Within r²SCAN-L, orthorhombic PtPdFr₂H₄ [Amm2] is found to have a ΔE_mix vs. Cmcm FrPdH₂ and Cmcm FrPtH₂ of -24.72 meV per atom.